1. LaNi₄Si (space group Cmmm, #65), (001) facet, Ni₂Si termination above LaNi₂: r2SCAN electron work function 4.96 eV